optB88-vdW gives Sn3In5 (P4/mmm, tetragonal) a calculated band gap of 0.00 eV.